{"compound": "Ba2GeTe5", "space_group": "Cm", "system": "neutral Ba vacancy, 32-atom cell, from the pure elements", "method": "optB88-vdW", "remark": "doubtful: it includes the strain energy of another functional's geometry", "E_form [eV]": 4.7}
{"compound": "ordered FeGa0.5Al0.5", "space_group": "Fm-3m, #225", "system": "neutral iron-on-aluminum antisite (Fe_Al), 32-atom cell, μ_i = μ_i(pure element)", "method": "PBEsol", "E_form [eV]": 0.6}
{"compound": "Hf2TaMoSi2", "space_group": "Pmc21, #26", "system": "neutral tantalum self-interstitial (Ta_i), 24-atom cell, μ_i = μ_i(pure element)", "method": "MS-B86bl", "remark": "doubtful: it includes the strain energy of another functional's geometry", "E_form [eV]": 6.7}
{"compound": "MgHg4SeTe4", "space_group": "Imm2", "system": "neutral Se-on-Hg antisite (site 1 of 4), 30-atom cell, from the pure elements", "method": "HSE06", "remark": "doubtful: it includes the strain energy of another functional's geometry", "E_form [eV]": 1.8}